Task: estimate the r²SCAN result for an extra Sn atom in silicon-rich hydrogenated amorphous silicon nitride (SiN:H) with 13% H (charge +1, mean over cells' lowest sites) (remark: this method missed its lab check; the glass is a bond-switching model).
Answer: nearest-neighbor distance of Sn 2.38 angstrom